With MACE-MPA-0 (machine-learned potential), we obtain for Hf3RhFe2Al3 in P-62m an atomic volume of 16.0 Å3/atom.
With GGA-PBEsol, we obtain for TaCrAl6 in P4/mmm a total magnetic moment per atom of 0.15 Bohr magnetons per atom.